Q: What does PET-OMAD-S (machine-learned potential) give for GeSi$_6$C$_7$ (R3m, No. 160) (uniaxially strained by +1% along [11$\bar{2}$0])?
A: The atomic volume is 10.6 Å³/atom.

Q: What does SevenNet-l3i5 (machine-learned potential) give for Mg$_{14}$AgSb (P$\bar{6}$m2, No. 187) (uniaxially strained by -2% along [0001])?
A: The atomic volume is 22.3 Å³/atom.